DFT results

formula, symmetry, system, method, remark, result
Ga replacing Si near the interface of SiO2 on the polar Al0.25Ga0.75N surfaces, -, "2.3 Å into the a-SiO2 layer from interface 1 with the (0001) metal face of Al0.25Ga0.75N, bonded to 4 O", HISS, one site in one model; a metastable level in HSE06; includes a wider rearrangement of the stack; the same calculation in HSE06 missed its lab check, transition level above valence band of Al0.25Ga0.75N (0/-1) 0.74 eV
"SiH2I2* → SiHI2* + H*, Co/Si-terminated CoSi(100), 2.6 acac nm⁻² precoverage", -, "1.56 nm² cell, acac: acetylacetonate", r2SCAN+rVV10//rev-vdW-DF2, the same calculation in rev-vdW-DF2 missed its lab check on clean surfaces' barriers; the slab's lower magnetic state isn't used; the clean surface's cell may differ in width; the clean surface's value is doubtful, "energy of the transition state less that on the clean surface, both relative to the gas 1.00 eV"
"As dangling bond (back-bonds to one As, one Ga and one In) near Al2O3 on In0.5Ga0.5As(001) with an As-terminated surface", -, "1.4 Å into the In0.5Ga0.5As from interface 2, the lower As-terminated (001) face of In0.5Ga0.5As against Al2O3, total charge 0, reaction: among the atoms of As-H + HF, a step that breaks As-H, As-H and Al-F and forms As-F and H-H", HISS, "one path at one site in one model; a more direct path may be much lower; an end point may not be fully relaxed; more than one step, with one saddle converged; not checked against measurements", energy of the transition state relative to the neutral passivated site alone and HF in the gas 0.96 eV
"near-interfacial V_O defect with one Se atom added, a-SiO2 on a-InGaZnO4", -, "z = 0.8 Å into amorphous InGaZnO4, with z = 0 at interface 1", r²SCAN, one site in one model; a lower structure may be missing; not checked against measurements, binding energy (positive if bound) relative to a free Se atom (charge +2 before and after) 1.66 eV; binding energy (positive if bound) relative to a free Se atom (Fermi level at mid-gap of amorphous InGaZnO4) 1.66 eV; binding energy (positive if bound) relative to a free Se atom (Fermi level at the CBM of amorphous InGaZnO4) 2.63 eV
gas-phase dissociative ionization e⁻ + Cu(acac)(NMe3) → Cu(acac) + NMe3⁺ + 2 e⁻, -, acac: acetylacetonato, ωB97M-V//ωB97X-D3(BJ), not checked against measurements, thermochemical threshold energy at 0 K 8.99 eV
tetragonal SrTiO3, I4/mcm, "Ag on the Ti site (Ag(Ti)), charge -2, spin 1/2, about Ci symmetry, nucleus: Ti with 6 O at 1.84 to 2.01 Å, 3.89 Å from the atom with the most spin, mean of 2 alike", HSE06, not checked against measurements; some of the distortion may be the host's own, quadrupole coupling eQVzz/h of ⁴⁷Ti -20.6 MHz; field-gradient asymmetry η 0.17
clean (0001) surface of cobalt, -, "reacted AlHMe2 (split into CH3Al (on Co), H (on Co) and CH3 (on Co)), 1.19 nm⁻² coverage", r2SCAN on r2SCAN+rVV10 geometries, other products may be lower, work function with the adsorbate 4.26 eV
AlN (aluminum nitride), -, "S-Zr pair (S(N)–Zr(Al)), charge 0, spin 1, about C3v symmetry, nucleus: N with 4 Al at 1.92 to 1.96 Å and 1 Zr at 2.46 Å, 2.46 Å from the atom with the most spin", r2SCAN on HSE06 geometries, -, quadrupole coupling eQVzz/h of ¹⁴N 0.38 MHz; net spin on the atom (in its Voronoi cell) 0.070 electrons
BN, F-43m, "recoiling B atom, one 117 eV recoil event along [-1 1 0.2] in a 184-atom cell at 0 K, 4-fold coordinated by N, launched 43° from the vector to a bonded neighbour, initial line of flight passing 0.3 Å from the B atom 2.5 Å ahead", HSE06 on r2SCAN geometries, not checked against measurements, energy stored in the relaxed damage 30.10 eV
MgO (magnesium oxide), -, "Li-Na pair (Li(Mg)–Na(Mg)), charge -1, spin 1/2, about Cs symmetry, nucleus: Na with 6 O at 2.20 to 2.26 Å, part of the defect, 2.26 Å from the atom with the most spin", PBEsol on HSE06 geometries, "HSE06, which gave the structure, may spread the hole too far", quadrupole coupling eQVzz/h of ²³Na 1.08 MHz; net spin on the atom (in its Voronoi cell) 0.001 electrons
3C-SiC, -, "O-H pair (O(C)–H(i)), 3C polytype, charge +1, C2v symmetry, local vibrational mode: the highest of 3", r²SCAN, -, share of the mode's kinetic energy (on the defect's H) 0.97; angle of the motion from a ⟨110⟩ direction (for the defect's H) 0 degrees
GaP, F-43m, "recoiling P atom, bonded to 4 Ga, 144-atom cell at 0 K, kicked about 3° off [-1-1-1], 3° from pointing at a bonded neighbour, on a line that passes 0.1 Å from the Ga atom 2.4 Å ahead, one trajectory after a recoil of 14.3 eV", r2SCAN molecular dynamics, the pseudopotentials are a few % off in the closest collision, time of the highest potential energy 183.0 fs; distance of the struck atom from its site (at the highest potential energy) 0.96 Å; closest Ga-Ga approach in the cell 2.47 Å; closest Ga-P approach in the cell 1.57 Å; closest P-P approach in the cell 2.62 Å